Calculated properties

Crystal, Space group, Case, Method, Remark, Result
an adlayer of acac on Al-terminated RuAl(100), -, "1.07 nm² cell, acac: acetylacetonate", RPBE//rev-vdW-DF2, not checked against measurements; at best metastable in rev-vdW-DF2, "adsorbate formation energy, averaged over all adsorbates at 4.7/nm², with respect to CH4(g), H2O(g) and H2(g) 6.03 eV"
clean Cu(111), -, "Br atom (in Br3Si; bonded to Si) of reacted SiBr4 (split into Br3Si (on Cu) and Br (on Cu)), coverage = 1.14/nm2", RPBE ΔSCF on r2SCAN+rVV10 geometries, not checked against measurements; other products may be lower, Br 3d5/2 binding energy shift relative to Br bonded to Si in gas-phase SiBr4 (work function of the adsorbate-free surface added) -2.66 eV
silicon, "Fd-3m, no. 227", "ordered alloy with Ge substituting for 1 of 32 Si atoms, Si31Ge (I-43m), uncharged cell, stretched in the [111] direction with all other strains free to relax", r2SCAN, -, ε_trans along [1-10] at ε_axial = +1% -0.2 %; ε_trans along [1-10] at ε_axial = +2.5% -0.4 %; ε_trans along [1-10] at ε_axial = +5% -0.7 %; ε_trans along [1-10] at ε_axial = +7.5% -1.0 %; ε_trans along [1-10] at ε_axial = +10% -1.2 %; ε_trans along [1-10] at ε_axial = +12.5% -1.4 %
peroxide O-O bond arising from self-trapping of holes (net charge +2) in amorphous In-Ga-Zn-O with [In]:[Ga]:[Zn] = 1:4:1, -, "on atoms within a few Å of an O site at the top of the valence band, originally bonded to Ga at 1.84 Å, Zn at 2.04 Å, Ga at 2.18 Å, In at 2.27 Å, Fermi level at the conduction band minimum, against the perfect film", HISS, "a learned potential made the glass; not checked against measurements, and a related check on crystals missed; one site in one model; includes a lasting rearrangement of the glass", energy required to form the defect in charge state +2 4.63 eV
alpha-Al2O3, R-3c, "P on Al's site, neutral", HSE06, -, d_P–O (3 nearest O) 1.70 Å; spring constant along the P–O axis for each of the 3 nearest O atoms 9.1 eV/Å²; phosphorus–oxygen separation for the 4th to 6th closest neighbouring oxygen atoms 2.40 Å; P–O stretching force constant for the 4th to 6th nearest O atoms 1.4 eV/Å²
amorphous phase of In-Ga-Zn-O with 2:1:1 cation stoichiometry, -, "O atom (bonded to 2 Ga and 2 Zn; 2.86 Å from the defect) at an O vacancy holding one H (charge +1; as H on metal; the missing O was bonded to 1 Ga and 2 Zn; nearest metals Ga at 1.9 Å, Zn at 2.0 Å, Zn at 2.8 Å, Zn at 3.0 Å and Zn at 3.3 Å)", r2SCAN, "such values missed their lab check; a learned potential made the glass; the sign means little, as η is near 1", C_Q (e²qQ/h) of ¹⁷O 2.27 MHz; quadrupolar asymmetry 0.95
all-amorphous Al2O3-on-InGa3Zn2O8 stack, -, "O atom (bonded to 2 Al at 1.78 to 1.94 Å, 1 Zn at 1.99 Å and 1 Ga at 2.29 Å; 0.5 Å into the amorphous Al2O3 from the interface) in a stack", HSE06, one small model of the interface, ground-state O partial charge from intrinsic atomic orbitals -0.95 e
amorphous phase of In-Ga-Zn-O with 5:1:6 cation stoichiometry, -, "O atom (of a hydroxyl; neighbours In at 2.23 Å (which has 6 O), Zn at 2.29 Å (4 O), In at 2.34 Å (6 O); H at 0.981 Å; 0.98 Å from the defect) at interstitial H (charge -1; as a hydroxyl; nearest metals In at 2.6 Å, In at 2.7 Å, In at 2.7 Å, Zn at 2.8 Å and Ga at 2.9 Å)", r2SCAN, "such values missed their lab check; a learned potential made the glass; metals trap two of the electrons, and in HSE06 such forms are almost never as stable as charge +1; includes a lasting rearrangement of the glass", C_Q (e²qQ/h) of ¹⁷O -4.67 MHz; quadrupolar asymmetry 0.35
near-interface O vacancy with 2 incorporated H atoms in an amorphous Al2O3/bixbyite In2O3(001) stack, -, "distance to interface 1: 0.0 Å, bixbyite In2O3 side", HSE06, one site in one model; the passivant doesn't stay bonded at the defect; a nearby site is lower; a lower state of another sort isn't counted; its depth differs with its charge; not checked against measurements, "energy of the passivation reaction (products minus reactants), with the atomic chemical potential set by H2 molecules and E_F at the centre of the gap of bixbyite In2O3 -1.66 eV"
GaAs(110)-supported Cu_2 cluster (bare support), -, most stable structure that is 3D or stands on the surface, r2SCAN+rVV10, an atom lies within the surface, "minimum Cu-Cu interatomic distance in the cluster 2.72 Å; nearest-neighbour distance to surface As 2.38 Å; cluster net charge from Bader analysis 0.37 e; sum of the Hirshfeld spin moments of the cluster atoms 0.0 μ_B; binding energy of the cluster to the surface, relative to the free cluster in the same frozen geometry (positive if bound) 3.63 eV"
IrAl(110)/TaN(111)/IrAl(110) sandwich with CsCl-type IrAl and 7 atomic planes of Ta-terminated rock-salt TaN, -, "layers given from bottom to top, coincidence supercell of 8:12:8 surface cells, strain ≤ 3.2%, close-packed directions rotated by 7° then 7° from one crystal to the next", LAK + Landauer transport, the same calculation in r2SCAN missed its lab check on sharp joins of pure metals; an idealized interface; a layer is distorted or partly rebuilt, specific resistance 25.7 fΩ m²; electron reflection coefficient R (mean) 87.3 %; Landauer conductance per unit area 0.03400 ×10¹⁵ S/m²
the gas-phase dissociative electron attachment e⁻ + RhFCl → RhF⁻ + Cl, -, -, CCSD(T)//ωB97X-D3(BJ), not checked against measurements; a ground state's spin is unsure, thermodynamic threshold (T = 0 K) 2.22 eV
LaF3 bulk, P-3c1, etch reaction LaF3(s) + 2 CO(g) → LaF3(CO)2(g), r2SCAN+rVV10, -, "overall reaction energy, normalised to the number of atoms removed 3.92 eV"
the gas-phase dissociation MoOClI → MoOI + Cl, -, -, ωB97M-V//ωB97X-D3(BJ), not checked against measurements, D_0 4.44 eV
Ge(001)-(2×1):H, -, "reaction SiHSiH3(g) + H* → SiH2(SiH3)* (insertion in a surface bond) at a surface Ge atom, surface supercell of 2.56 nm²", r2SCAN+rVV10, not checked against measurements; no saddle was found, barrier height with respect to the start of the path 0.00 eV
B-tantala, "C2/c, no. 15", argon interstitial, r2SCAN, the guest may have taken a host atom's site, Bader charge of the Ar atom in charge state +3 0.01 e
pair of neutral W and Bi atoms in vacuum, -, "lowest-lying state found, measured from the free-atom dissociation limit", scalar-relativistic LDA, "not checked against measurements; lacks spin-orbit coupling, which matters here", interaction energy at a separation of 2 Å 0.692 eV; interaction energy at a separation of 2.2 Å -2.699 eV; interaction energy at a separation of 2.4 Å -3.752 eV
bimolecular gas-phase exchange HfF4 + AlH3 → HfHF3 + AlH2F, -, -, collision-limit rate theory on CCSD(T)//ωB97X-D3(BJ), "not checked against measurements; no saddle was found, and the real rate may be far lower; the pair may be trapped as a complex", "upper limit to log₁₀ k at 100 °C (high-pressure limit, k in cm³ molecule⁻¹ s⁻¹) -11.7; upper limit to log₁₀ k at 200 °C (high-pressure limit, k in cm³ molecule⁻¹ s⁻¹) -10.9; upper limit to log₁₀ k at 300 °C (high-pressure limit, k in cm³ molecule⁻¹ s⁻¹) -10.4; upper limit to log₁₀ k at 400 °C (high-pressure limit, k in cm³ molecule⁻¹ s⁻¹) -10.1"
atomic F on GaN(0001) with a 3:1 mix of NH2 and NH3 on the top-layer Ga atoms, -, adsorbate loading of 0.95 per nm², RPBE-D3//r2SCAN+rVV10, "not checked against measurements; the slab has an unscreened polarization field; at best metastable, as a reacted form is lower in r2SCAN+rVV10", "adsorption energy, defined as E(adsorbate/surface) − E(surface) − E(free adsorbate) -2.07 eV; E_ads (vs. ½ F2) -1.09 eV"
gaseous Cr(CO)4, -, name: tetracarbonylchromium, binary-encounter-Bethe (BEB) theory on Hartree-Fock orbitals with an ωB97M-V threshold, not checked against measurements; Hartree-Fock's electronic state may differ from DFT's, total electron-impact ionization cross section at 50 eV 11.9 Å²; total electron-impact ionization cross section at 70 eV 13.5 Å²; total electron-impact ionization cross section at 100 eV 14.0 Å²; total electron-impact ionization cross section at 200 eV 12.3 Å²; total electron-impact ionization cross section at 500 eV 7.84 Å²; total electron-impact ionization cross section at 1000 eV 4.93 Å²
inward migration of C at the TaSi2(10-12) surface with Si termination, -, "1.0 × 10¹⁴ C atoms/cm², from the preferred adsorption site to the preferred site up to 2.15 Å below the surface", BEEF-vdW on rescaled rev-vdW-DF2 geometries, not checked against measurements, overall electronic energy barrier (w/o ZPVE) 1.00 eV
gas-phase reaction MoOBr2 → MoBr2 + O, -, -, CCSD(T)//PBE0-D3(BJ), not checked against measurements, reaction enthalpy at 298 K 650.2 kJ/mol
(H2)_i in amorphous In–Ga–Zn–O (In:Ga:Zn = 1:2:1), -, void-adjacent site average, DD-PBE0 + transition-state theory with r2SCAN prefactors, a learned potential made the glass; not checked against measurements, "log10 of the lowest-barrier hop rate per second, H2 → H on metal + hydroxyl, charge 0, 100 °C 5.0; log10 of the lowest-barrier hop rate per second, H2 → H on metal + hydroxyl, charge 0, 250 °C 6.9; log10 of the lowest-barrier hop rate per second, H2 → H on metal + hydroxyl, charge 0, 400 °C 7.9"
protolytic elimination of HI from NbI5 + HCOOH to form Nb(HCOO)I4 in the gas phase, -, -, PBE0-D3(BJ)//ωB97X-D3(BJ), the same calculation in ωB97M-V missed its lab check on transition metals' reaction enthalpies, enthalpy of reaction at 298 K 4.0 kJ/mol
the reaction CCCC* → CCC* + C* on Si-terminated CoSi2(111), -, -, r2SCAN+rVV10//rev-vdW-DF2, not checked against measurements; the surface itself rearranges, ΔE_r (each adsorbed species calculated separately) 1.45 eV
C in place of one Co atom 4.0 Å below the ferromagnetic Co(0001) surface, -, C relaxes off the site, RPBE on rescaled rev-vdW-DF2 geometries, the same calculation in rev-vdW-DF2 missed its lab check on pure metals, "substitutional formation energy (C from CH4(g) − 2 H2(g), Co to ferromagnetic solid Co) 3.77 eV"
Fd-3m Si with [In_Si] = 1.5×10²¹ cm⁻³ (3.12% of lattice sites), -, "periodic dopants in the neutral charge state, lattice vectors of the r2SCAN-relaxed undoped host, spin-orbit effects omitted", LAK on r2SCAN geometries, not checked against measurements, hole–dopant scattering potential (rms matrix element × cell volume) for states 0.82 Å⁻¹ apart and 0.32 eV from the band edge 160 eV Å³
β-Ga2O3 (C2/m) with F on 2.78% of the O sites (1.6×10²¹ cm⁻³), -, "periodic array of neutral dopants, site beside 3 Ga (1 of them tetrahedral), at the undoped r2SCAN lattice, site symmetry m, no spin-orbit coupling", r2SCAN, "the same calculation in HSE06 missed its lab check; another form is close in energy, and other methods may prefer it", rigid-band optical effective mass of the undoped host along the a axis at the same electron density 0.501 m0; rigid-band optical effective mass of the undoped host along the b axis at the same electron density 0.479 m0; electron optical effective mass perpendicular to both a and b from the rigid bands of the pristine host at equal carrier density 0.475 m0
a shorted capacitor of tetragonal (P4mm) PbTiO3 (001) between Pt(001) electrodes, -, "17 cation planes thick, ending in TiO2, fcc Pt strained to fit the film, abrupt single-domain model, with Zr in place of all the outermost cations at its top interface, polarized away from the top interface", PBEsol on r2SCAN+rVV10 geometries, not checked against measurements, top-contact Schottky barrier for electrons minus that of the stoichiometric contact -0.25 eV
Sn(NMe2)4 adsorbed on bare Rh(111), -, "not dissociated, surface concentration 1.01E14 cm-2", rev-vdW-DF2, "partly dissociated, with a bond stretched by over 18%; at best metastable, as a reacted form is lower in r2SCAN+rVV10", shortest adsorbate–surface Sn–Rh distance 2.74 Å
α-quartz SiO2, P3221, "Ge on Si's site next to Ge on Si's site, charge -1, spin 1/2, about C1 symmetry, nucleus: O with 1 Si at 1.58 Å and 1 Ge at 1.80 Å, 1.8 Å from the atom with the most spin", HSE06, this charge is never the stable one, "¹⁷O A_iso -49.9 MHz; oxygen-17 anisotropic hyperfine constant b, defined by A∥ = a + 2b -3.02 MHz; ¹⁷O NQCC -6.07 MHz; η_EFG 0.32; spin density integrated over the atom's Voronoi cell 0.022 electrons; s-orbital spin population in the atom's PAW sphere 0.005 electrons"
monoclinic HfO2, P21/c, "N on O's site, threefold O site, charge -1", r2SCAN, -, d_NN(N–Hf) 1.98 Å; N–Hf stretching force constant for the nearest Hf atom 13.5 eV/Å²; distance between N and its 2nd closest neighboring Hf atom 2.00 Å; bond-stretching force constant between nitrogen and its 2nd closest hafnium atom 11.5 eV/Å²; interatomic distance r(N–Hf) to the 3rd closest Hf atom 2.07 Å; k_stretch(N–Hf) for the 3rd nearest Hf 7.7 eV/Å²